{"compound": "2H-YCuO₂", "method": "DFT-PBEsol", "atomic volume [Å3/atom]": 15.1}
{"compound": "strontium thioaluminate", "space_group": "I422, tetragonal", "system": "(110) plane strained biaxially by +1.6%", "method": "DFT-r2SCAN", "atomic volume [Å3/atom]": 24.2}
{"compound": "B2 cobalt monosilicide", "system": "+0.5% axial strain in the [001] direction", "method": "DFT-r2SCAN", "density of states within about 0.2 eV of the Fermi energy [states/eV per atom]": 0.466, "Fermi-surface average of vF [10⁵ m/s]": 2.753, "spin polarisation of the electronic states near the Fermi level [%]": -63.15, "largest local spin magnetic moment μ_spin [μ_B]": 0.971, "strain energy per atom [meV per atom]": 0.201, "tension-positive uniaxial stress [GPa]": 1.226}
{"compound": "yttrium sesquioxide", "space_group": "R-3c, rhombohedral", "method": "mBJ", "calculated band gap [eV]": 6.11, "measured": "Y2O3 (cubic, Ia-3): band gap = 5.6 eV"}
{"compound": "LaPdAgGa₂", "space_group": "I-4m2, tetragonal", "method": "SevenNet-l3i5 (machine-learned potential)", "bulk modulus B [GPa]": 81}
{"compound": "GaAl2P3", "space_group": "I-4m2", "system": "+2% biaxial strain in the (001) plane, other dimensions held", "method": "DFT-r2SCAN", "mean distance to the closest neighbouring atom [Å]": 2.397, "d_min(Ga–first shell) [Å]": 2.400, "longest Ga bond length in the first coordination shell [Å]": 2.400}
{"compound": "HfIn2Ga", "space_group": "I-4m2", "system": "on the lattice of HfIn2Al", "method": "DFT-PBEsol", "remark": "without LO-TO splitting", "ω_max(Γ) [cm^-1]": 174}
{"compound": "rocksaline MgMoN₂", "system": "+2% axial strain along [0001] at fixed cross-section", "method": "DFT-PBEsol", "static dielectric constant": 15.9}
{"compound": "BaSrAgBi", "space_group": "F-43m", "system": "at 2 GPa", "method": "GAM", "lowest zone-centre optic mode frequency (negative when imaginary) [cm^-1]": 66.53}
{"compound": "AuAlTe₂", "space_group": "I-42d, tetragonal", "method": "SOGGA", "atomic volume [Å3/atom]": 29.1}
{"compound": "Bi2OS2", "space_group": "Ibam", "method": "DFT-PBEsol", "mean electronic dielectric constant ε∞": 14.98, "isotropically averaged refractive index n(λ → ∞)": 3.871}
{"compound": "BaCu2Te2", "space_group": "P-3m1", "method": "SevenNet-l3i5 (machine-learned potential)", "remark": "doubtful: the cell is unstable against strain in DFT", "single-crystal elastic constant C11 [GPa]": 79.99, "single-crystal elastic constant C12 [GPa]": 32.25, "single-crystal elastic constant C13 [GPa]": 28.51, "single-crystal elastic constant C33 [GPa]": 71.14, "single-crystal elastic constant C44 [GPa]": -12.91}
{"compound": "NbAl", "space_group": "Cmcm, orthorhombic", "method": "r2SCAN-L", "atomic volume [Å3/atom]": 16.8}
{"compound": "Hf₂S₃Te", "space_group": "P3m1, trigonal", "method": "DFT (LDA)", "density of states within about 0.2 eV of the Fermi energy [states/eV per atom]": 0.240}
{"compound": "VNbMoP₃", "space_group": "R3, rhombohedral", "method": "DFT-PBEsol", "density of states within about 0.4 eV of the Fermi energy [states/eV per atom]": 0.458}
{"compound": "Y₃Ag₂Ga", "space_group": "P4/mmm, tetragonal", "method": "HSE12s", "bulk modulus B [GPa]": 66}